Simulation summary

Fe1 Mn1 Zr1 (space group Amm2, No. 38) by r2SCAN meta-GGA -> magnetic moment 1.0 Bohr magnetons per atom
NaPbVCl6 (space group P312) by r2SCAN+U+rVV10 -> magnetic moment 0.0 Bohr magnetons per atom
FePt8Zn2 (space group C2/m) by r2SCAN meta-GGA -> magnetic moment 0.4 Bohr magnetons per atom
Br8 K2 Pb1 U1 (space group P2/m, No. 10) by r2SCAN+U -> magnetic moment 0.2 Bohr magnetons per atom
In1 La15 Y4 (space group P4/mmm, No. 123) by r2SCAN meta-GGA -> magnetic moment 0.0 Bohr magnetons per atom
Co1 Hf4 Rh3 (space group I4/mmm, No. 139) by r2SCAN meta-GGA -> magnetic moment 0.0 Bohr magnetons per atom
Co2 Ge7 Sr3 (space group Cmmm, No. 65) by r2SCAN meta-GGA -> magnetic moment 0.0 Bohr magnetons per atom
Ag2 Au1 Mn1 (space group I-4m2, No. 119) by r2SCAN meta-GGA -> magnetic moment 0.0 Bohr magnetons per atom
SrAgMgF6 (space group P42nm) by r2SCAN meta-GGA -> magnetic moment 0.0 Bohr magnetons per atom
Nb1 Ni1 (space group R-3m, No. 166) by r2SCAN meta-GGA -> magnetic moment 0.1 Bohr magnetons per atom
BaSrScO4 (space group I4mm) by r2SCAN meta-GGA -> magnetic moment 0.1 Bohr magnetons per atom
Cr1 Zn8 (space group I4/mmm, No. 139) by r2SCAN meta-GGA -> magnetic moment 0.4 Bohr magnetons per atom
F8 Li2 Sr1 U1 (space group I-4, No. 82) by r2SCAN+U -> magnetic moment 0.2 Bohr magnetons per atom
F6 K1 Rb1 Rh1 (space group P3m1, No. 156) by r2SCAN meta-GGA -> magnetic moment 0.0 Bohr magnetons per atom
HfFeGe (space group P4/nmm) by r2SCAN meta-GGA -> magnetic moment 0.8 Bohr magnetons per atom
YCrFe11 (space group Imm2) by r2SCAN meta-GGA -> magnetic moment 1.9 Bohr magnetons per atom